Calculations on Pd on the Ga site (Pd_Ga) in 3C-gallium monophosphide (net magnetization 2 μB (q = -1), 1 μB (q = -2)) with HISS (remark: the spin is unsure) yield a total mass-weighted distortion ΔQ (-1/-2) of 2.23 amu^½ Å and a maximum displacement of any atom between the q = -1 and q = -2 geometries of 0.10 Å. With DD-r²SCAN, we obtain for an Al-on-As antisite (Al_As) in zincblende aluminium arsenide (net magnetization 1 μB (q = -1), 0 μB (q = -2)) a total mass-weighted distortion ΔQ (-1/-2) of 2.50 amu^½ Å and a maximum displacement of any atom between the q = -1 and q = -2 geometries of 0.14 Å. With HSE06, we obtain for Ag on a lattice site (Ag_C) in cubic diamond (carbon) (net magnetization 2 μB (q = -1), 1 μB (q = -2)) (remark: the spin is unsure) a total mass-weighted distortion ΔQ (-1/-2) of 0.84 amu^½ Å and a maximum displacement of any atom between the q = -1 and q = -2 geometries of 0.06 Å. With HISS, we obtain for Ge on a lattice site next to a N interstitial defect (Ge_Si–N_i) in elemental silicon-I (net magnetization 0 μB (q = +1), 1 μB (q = 0)) a total mass-weighted distortion ΔQ (+1/0) of 1.94 amu^½ Å and a maximum displacement of any atom between the q = +1 and q = 0 geometries of 0.34 Å. Calculations on interstitial H next to interstitial O in monoclinic HfO2 [P21/c] (net spin 1 μB at charge 0 and 0 μB at charge -1) with HSE06 (remark: one charge is never the lowest (negative U)) yield a total mass-weighted distortion ΔQ (0/-1) of 3.55 amu^½ Å and a maximum displacement of any atom between the q = 0 and q = -1 geometries of 0.21 Å. With HISS, we obtain for P on the Si site next to a H interstitial defect (P_Si–H_i) in low quartz (silicon(IV) oxide) (M_tot = 1 μ_B at q = +1, M_tot = 0 μ_B at q = 0, metastable state at q = +1) (remark: one charge is never the lowest (negative U)) a total mass-weighted distortion ΔQ (+1/0) of 4.47 amu^½ Å and a maximum displacement of any atom between the q = +1 and q = 0 geometries of 0.78 Å. Calculations on Nb on Mg's site in MgO [Fm-3m] (net spin 1 μB at charge +2 and 2 μB at charge +1) with DD-r²SCAN yield a total mass-weighted distortion ΔQ (+2/+1) of 1.11 amu^½ Å and a maximum displacement of any atom between the q = +2 and q = +1 geometries of 0.12 Å. Calculations on substitutional N on an O site near the amorphous Al2O3/amorphous InGaZn4O7 interface (a-InGaZn4O7 side, 6.4 Å from interface 1, local coordination 1 Ga + 1 In + 2 Zn) with HSE06 (remark: one site in one model; a metastable level; the glass itself may hold the carrier; a nearby site is lower; a lower state of another sort isn't counted; includes a wider rearrangement of the stack; not converged with the cell's size; this method missed its lab check; includes rebonding) yield a mass-weighted distortion ΔQ (+5/+4) of 13.3 amu^½ Å. With HSE06, we obtain for an As vacancy near the interface of Al0.25Ga0.75As strained in-plane to the GaAs(001) lattice (2.1 Å deep in Al0.25Ga0.75As from interface 1, site coordinated by 1 Al and 3 Ga) (remark: one site in one model; not converged with the cell's size; this method missed its lab check; includes rebonding) a mass-weighted distortion ΔQ (-1/-3) of 8.5 amu^½ Å. With HSE06, we obtain for near-interfacial In_i defect in an a-Al2O3/a-InGa3Zn2O8 stack (amorphous Al2O3 layer, 4.9 Å away from interface 2, bonded to 5 oxygen atom(s) when the charge is +3 and 2 when it is +1) (remark: one site in one model; one charge is only metastable; includes a wider rearrangement of the stack; the defect moves or rebonds away from this site; this method missed its lab check; includes rebonding) a mass-weighted distortion ΔQ (+3/+1) of 15.3 amu^½ Å. Calculations on P on the Si site (P_Si) in zircon (ZrSiO4) (M_tot = 1 μ_B at q = -2, M_tot = 0 μ_B at q = -3, metastable state at q = -3) with DD-r²SCAN (remark: one charge is never the lowest (negative U)) yield a total mass-weighted distortion ΔQ (-2/-3) of 2.65 amu^½ Å and a maximum displacement of any atom between the q = -2 and q = -3 geometries of 0.39 Å. With r2SCAN, we obtain for Fe on the Ga site next to the N vacancy (Fe_Ga–V_N) in wurtzite gallium mononitride (net magnetization 4 μB (q = +2), 5 μB (q = +1)) a total mass-weighted distortion ΔQ (+2/+1) of 4.19 amu^½ Å and a maximum displacement of any atom between the q = +2 and q = +1 geometries of 0.29 Å. With HSE06, we obtain for vanadium on the B site in BN (boron nitride) [No. 216] (net magnetization 2 μB (q = 0), 3 μB (q = -1)) a total mass-weighted distortion ΔQ (0/-1) of 0.71 amu^½ Å and a maximum displacement of any atom between the q = 0 and q = -1 geometries of 0.09 Å. With HISS, we obtain for Mg on the Al site next to the O vacancy (Mg_Al–V_O) in α-aluminum(III) oxide [No. 167] (net magnetization 0 μB (q = +1), 1 μB (q = 0)) a total mass-weighted distortion ΔQ (+1/0) of 1.83 amu^½ Å and a maximum displacement of any atom between the q = +1 and q = 0 geometries of 0.20 Å. Calculations on C on the Si site next to the N vacancy (C_Si–V_N) in β-trisilicon tetranitride (N site surrounded by 3 Si atoms averaging 1.74 Å away, m_tot(q = -2) = 1 μB, m_tot(q = -3) = 0 μB, q = -3 not in its ground-state configuration) with HSE06 (remark: the same atoms are lower as another defect) yield a total mass-weighted distortion ΔQ (-2/-3) of 1.40 amu^½ Å and a maximum displacement of any atom between the q = -2 and q = -3 geometries of 0.20 Å. With DD-r²SCAN, we obtain for a Si-on-C antisite next to an O interstitial defect (Si_C–O_i) in 4H-carborundum [No. 186] (hexagonal C site, spin moment 0 μB in charge state +2 and 1 μB in charge state +1, metastable in charge state +1) (remark: one charge is never the lowest (negative U)) a total mass-weighted distortion ΔQ (+2/+1) of 4.15 amu^½ Å and a maximum displacement of any atom between the q = +2 and q = +1 geometries of 0.55 Å.